DFT results

r²SCAN+U gives trigonal FeAs$_2$O$_6$ [No. 162] a formation energy of -1.50 eV/atom.

hybrid DFT (HSE06) predicts that rhombohedral hafnium molybdenum nitride HfMoN$_2$ [No. 166] has a formation energy of -0.94 eV/atom.

DFT (r2SCAN) gives tetragonal intermetallic Zr$_4$CoAg [No. 123] a formation energy of -0.15 eV/atom.

DFT (r2SCAN) predicts that orthorhombic hafnium ruthenium germanide HfRuGe$_2$ [No. 55] has a formation energy of -0.58 eV/atom.

DFT (r2SCAN) gives monoclinic terbium cobalt carbide Tb$_4$Co$_2$C$_3$ [No. 10] a formation energy of -0.39 eV/atom.

DFT (r2SCAN) gives o-Mo$_9$Se$_{11}$ a formation energy of -0.56 eV/atom.

r²SCAN+rVV10 gives triclinic ZnC$_6$O$_3$NH$_{14}$Cl [No. 2] a formation energy of -0.46 eV/atom.

hybrid DFT (HSE06) gives chalcopyrite MgSnAs$_2$ [No. 122] a formation energy of -0.38 eV/atom.

rev-vdW-DF2 gives NaHf3Te6 [P-3m1] a formation energy of -0.83 eV/atom.

DFT (r2SCAN) predicts that tetragonal intermetallic Ti$_2$Zn$_3$ [No. 83] has a formation energy of -0.21 eV/atom.

r²SCAN+rVV10 gives cubic ytterbium dodecaboride (YbB$_{12}$) [No. 225] a formation energy of -0.24 eV/atom.

DFT (r2SCAN) predicts that monoclinic platinum silicide Pt$_5$Si$_2$ [No. 15] has a formation energy of -0.55 eV/atom.

DFT (r2SCAN) gives hexagonal scandium silicide Sc$_3$Si$_5$ [No. 189] a formation energy of -0.63 eV/atom. Experimentally, Sc3Si5 (AlB2 type, P6/mmm) has a formation enthalpy of -569 kJ/mol (298 K).

DFT (r2SCAN) predicts that tetragonal ordered NiIn$_{0.2}$Al$_{0.8}$ [No. 123] has a formation energy of -0.56 eV/atom.

DFT (r2SCAN) predicts that hexagonal intermetallic YPd$_3$Ga$_2$ [No. 194] has a formation energy of -0.85 eV/atom.

HSE06+D3 gives monoclinic PdSe$_2$O$_5$ [No. 15] a formation energy of -0.65 eV/atom.

r²SCAN+rVV10 predicts that orthorhombic intermetallic BaZnGa [No. 44] has a formation energy of -0.38 eV/atom.

DFT (r2SCAN) gives tetragonal ReSbO$_6$ [No. 123] a formation energy of -1.46 eV/atom.

optB86b-vdW gives β-lead(II) oxide a formation energy of -1.19 eV/atom. Experiment gives it a formation enthalpy of -217.3 kJ/mol (massicot (yellow), 298.15 K).

DFT (r2SCAN) predicts that orthorhombic barium titanium oxide Ba$_3$Ti$_2$O$_7$ [No. 42] has a formation energy of -3.34 eV/atom.

DFT (r2SCAN) predicts that hexagonal intermetallic Ti$_2$IrGa$_3$ [No. 194] has a formation energy of -0.65 eV/atom.

r²SCAN+rVV10 gives triclinic Bi$_3$AsS$_6$ [No. 2] (no spin) a formation energy of -0.34 eV/atom.

DFT (r2SCAN) gives hexagonal thallium scandium selenide TlSc$_4$Se$_3$ [No. 194] a formation energy of -1.44 eV/atom.

r²SCAN+rVV10 gives hexagonal ZnIn2S4 [P-3m1] a formation energy of -0.76 eV/atom.